Compound; Symmetry; Case; Functional; Result
Mg3ScNi4(110) surface; P4/mmm, no. 123; 10.9 Å thin film; GAM; DOS near EF (about ±0.2 eV) 0.552 states/eV per atom
KAlTi2O6(100) surface; C2/c, no. 15; 8.4 Å thin film; r²SCAN; conduction band minimum below the vacuum level 3.8 eV